First-principles data

With r2SCAN, we obtain for an O atom (bonded to 2 In and 1 Ga; 3.14 Å from the defect) at an O vacancy holding one H (charge +1; as H on metal; the missing O was bonded to 1 In, 1 Ga and 1 Zn; nearest metals Zn at 2.0 Å, Ga at 2.0 Å, In at 2.5 Å, Ga at 2.7 Å and Ga at 3.1 Å) in InGaZnO4 (amorphous) (remark: such values missed their lab check; a learned potential made the glass) a ¹⁷O QCC (C_Q) of 5.62 MHz and an asymmetry ηQ of the quadrupole coupling tensor of 0.42.